Computed values

Q: What does r2SCAN+rVV10 give for C8H8N2O2 (P-1)?
A: The hole mass 16° off the ab-plane normal is 9.8 m0, the mh* at 14° from [11−1] is 21 m0 and the mh* at 12° from [1−10] is 38 m0.